Simulation summary

methylated amorphous SiO2 (a model of SiOCH), with 2.8 Si-CH3 and 1.4 OH per nm², reaction ethanedithiol → C2H5S2* + H* (by S-H scission, opening one of the surface's Si-O bonds; ethanedithiol = 1,2-ethanedithiol), 1.45 nm² cell, gas at 10 Pa | transition-state theory on HSE06-D3(BJ)//r2SCAN+rVV10 (remark: r2SCAN+rVV10 missed its lab check on sticking probabilities; one patch of a glass that a learned potential made; the slab may have a lower form) | Arrhenius activation energy at 250 °C, relative to the adsorbed state 1.37 eV | log10[k(250 °C)/s⁻¹] for the adsorbed precursor state reacting -1.4 | log10 of the rate constant of the reverse reaction in s⁻¹ at 250 °C 4.1 | log10 of the gross forward rate per site in s⁻¹ at 250 °C, not corrected for the reverse reaction -5.4
amorphous Si3N4 surface with 4.3 NH2 nm⁻² and 4.3 NH nm⁻², reaction N-H* + HfCl4 → N-HfCl3* + HCl at a full inhibitor layer of 2,2,6,6-tetramethyl-3,5-heptanedione (enol) (bound by Hthd + NH2* → C11H19O2* + NH3; 1.7 per nm²), less one molecule per cell,, 1.16 nm² cell, gas at 10 Pa | transition-state theory on r2SCAN+rVV10 (remark: not checked against measurements; its edge-sharing tetrahedra may be unusually reactive; one patch of a glass that a learned potential made; the reference layer relaxed to a lower form; the slab has a lower form; with estimated vibrations) | Arrhenius activation energy at 250 °C, relative to the adsorbed state 1.25 eV | log10(ν / s⁻¹) of the reaction out of the adsorbed state at 250 °C 13.1 | log10[k(250 °C)/s⁻¹] for the adsorbed precursor state reacting 1.1 | log10 of the rate constant of the reverse reaction in s⁻¹ at 250 °C 10.4 | Ea,des of the gaseous product at 250 °C (Arrhenius) 0.38 eV | log10 of the product desorption prefactor in s⁻¹ (250 °C) 15.8